interfacial diffusion of Pt at the Cu(111)/TaN(0001) coincidence interface with N-terminated WC-type TaN, matched at 4:3 surface cells, rotated by 30°, TaN strained by -0.6% and -0.6% / r²SCAN (remark: this method missed its lab check; an idealized interface) / solute segregation energy from the preferred site in bulk copper (negative for binding) -0.01 eV
H diffusion along the coincidence interface of Cu(111) with β-Si3N4(0001), matched at 9:1 surface cells, rotated by 0°, Si3N4 strained by -0.3% and -0.3% / GGA-PBEsol (remark: the same calculation in r2SCAN missed its lab check; an idealized interface) / solute segregation energy from the preferred site in bulk copper (negative for binding) -0.38 eV
Ru diffusion along the coincidence interface of Cu(111) with bcc Ta(110), matched at 14:10 surface cells, rotated by 10.2°, Ta strained by 3.1% and -2.7% / GGA-PBEsol (remark: the same calculation in r2SCAN missed its lab check; an idealized interface; may depend on the cell's width) / solute segregation energy from the preferred site in bulk copper (negative for binding) -1.17 eV
Ni in fcc Cu (at the Σ5 (001) twist GB), 1.56 solute atoms per nm² / GGA-PBEsol (remark: the same calculation in r2SCAN missed its lab check; the solute's site lies off the boundary plane) / most negative segregation energy among the sites, from the most stable site in bulk Cu (negative = attractive) 0.02 eV
Al diffusion along the Si-terminated 3C-SiC(111)/Cu(111) coincidence interface, matched at 13:9 surface cells, rotated by 13.9°, SiC strained by -1.4% and -1.4% / r²SCAN (remark: this method missed its lab check; an idealized interface) / solute segregation energy from the preferred site in bulk copper (negative for binding) 0.03 eV